DFT (r2SCAN) gives amorphous tantalum silicon oxide (Si/(Ta+Si) = 0.16) (remark: a learned potential made the glass) an ε(0) of 12.9.

DFT (r2SCAN) gives a-SiMgON (33.5 at.% Si, 8.9 at.% Mg, 20.7 at.% O and 36.8 at.% N) (remark: a learned potential made the glass) an ε(0) of 8.22.

DFT (r2SCAN) gives amorphous zirconium yttrium titanium oxide (Y/(Zr+Y+Ti) = 0.21, Ti/(Zr+Y+Ti) = 0.2) (remark: a learned potential made the glass) an ε(0) of 23.3.

DFT (r2SCAN) predicts that amorphous titanium lanthanum aluminum oxide (La/(Ti+La+Al) = 0.28, Al/(Ti+La+Al) = 0.2) (remark: a learned potential made the glass) has an ε(0) of 20.1.

DFT (r2SCAN) gives a-Zn-In-Ga-O (cation ratio Zn:In:Ga = 49:35:16) (remark: a learned potential made the glass) an ε(0) of 14.2.

DFT (r2SCAN) predicts that amorphous Hf75Si25 oxynitride with 50% N (remark: a learned potential made the glass) has an ε(0) of 20.6.

DFT (r2SCAN) predicts that a-SiC (atomic ratio Si:C = 42:58, density 2.236 g/cm³) (remark: a learned potential made the glass) has an ε(0) of 11.5.

DFT (r2SCAN) gives amorphous silicon barium oxide (Ba/(Si+Ba) = 0.19) (remark: a learned potential made the glass) an ε(0) of 5.80.